First-principles data

DFT-r2SCAN gives GdZnPO (11-20) (R-3m, rhombohedral) (3.9 Å film) a maximum spin magnetic moment on a single atom of 6.876 μB.
OFR2 gives Fe3GaSn2 (P6/mmm) a maximum spin magnetic moment on a single atom of 2.127 μB.